Simulation summary

compound	functional	remark	top zone-centre optical mode [cm-1]
CrB-type NiB	GGA-PBEsol	without LO-TO splitting	789